First-principles data

crystal; symmetry; case; functional; formation energy [eV]
Hf4AuZnC2; P-6m2, No. 187; point defect V_{Hf}^{0} (site 1 of 2), 32-atom cell, from the pure elements; DFT (r2SCAN); 4.82
La2CoPdC; P4/mmm; neutral La vacancy, 30-atom cell, from the pure elements; MACE-MPA-0 (machine-learned potential); 2.19